Calculated properties

When GaO₈P₂Sc [I4̄m2] is calculated with DFT-r2SCAN, the hole self-trapping energy is 0.74 eV and the depth of the self-trapped hole's level is 2.39 eV.

When Be₂CuFO₂ [R3̄m] is calculated with DFT-r2SCAN (remark: no self-trapped carrier was found), the hole self-trapping energy is 0.00 eV.

We ran r2SCAN+rVV10 on MgCd4Cl10 [R-3m] and found that its hole self-trapping energy is 0.67 eV, its depth of the self-trapped hole's level is 2.31 eV and its hole hopping barrier is 0.16 eV.

We ran r2SCAN+rVV10 on Cl₂SeSr₂ [P3̄m1] and found that its hole self-trapping energy is 0.65 eV, its depth of the self-trapped hole's level is 1.62 eV and its hole hopping barrier is 0.29 eV.

We ran DFT-r2SCAN on F₆GeLi₂ [P4₂/mnm] and found that its hole self-trapping energy is 1.67 eV and its depth of the self-trapped hole's level is 4.30 eV.

We ran DFT-r2SCAN on Li2PO2N [Cmc21] and found that its hole self-trapping energy is 0.86 eV and its depth of the self-trapped hole's level is 2.01 eV.

When AuF₆Li [R3̄] is calculated with DFT-r2SCAN, the hole self-trapping energy is 0.47 eV and the depth of the self-trapped hole's level is 1.16 eV.

We ran r2SCAN+rVV10 on 3R delafossite CuO₂Y and found that its hole self-trapping energy is 0.15 eV and its depth of the self-trapped hole's level is 0.64 eV.

When Sr2TiSiO6 [Fm-3m] is calculated with r2SCAN+rVV10, the hole self-trapping energy is 0.18 eV and the depth of the self-trapped hole's level is 0.90 eV.

When IO₄Y₃ [Cmcm] is calculated with DFT-r2SCAN, the hole self-trapping energy is 0.47 eV and the depth of the self-trapped hole's level is 1.28 eV.

We ran DFT-r2SCAN on MoNNa₃O₃ [Pmn2₁] and found that its hole self-trapping energy is 0.76 eV and its depth of the self-trapped hole's level is 1.70 eV.

When rock-salt CsBr [Fm-3m] is calculated with r2SCAN+rVV10, the hole self-trapping energy is 0.84 eV, the depth of the self-trapped hole's level is 2.82 eV and the hole hopping barrier is 0.33 eV.